Formula	Space group	Method	Average volume per atom [Å³/atom]
monoclinic Cs2 S4 Sn2 Sr1	C2/m	HSE	32.9
monoclinic As1 Bi1 Ir2 S2	P2_1	GGA-PBEsol	17.7
monoclinic O6 Sn1 Sr2 Zr1	P2_1/c	SevenNet-l3i5+D3(BJ) (machine-learned potential)	13.8
Al6P5Sb	C2	GGA-PBEsol	21.7
Lu2Sc2Cu4O4SeS3	I4mm	r²SCAN	14.5
CdHg2S3	Cmc21	r²SCAN	25.9
Pt5PbP	P4/mmm	r²SCAN	16.5
monoclinic Ge1 Nb2 Si5 Ti1	C2	PET-OMat-S (machine-learned potential)	14.9